Computed values

formula, case, theory, remark, minimum interatomic distance between H of the adsorbed molecule and Pt of the substrate surface [Å], "Δz of the precursor's Ru from the undisturbed layer's top heavy atom, positive above it [Å]", net Bader charge of the adsorbed molecule [e]
pristine Pt(111), "tricarbonyl(trimethylenemethane)ruthenium adsorbed on a full inhibitor layer of aniline (bound by aniline → aniline*; 1.8 per nm²), 1.67 nm² periodic slab model", r2SCAN+rVV10, it binds more strongly between the inhibitors, 2.77, 2.3, -0.04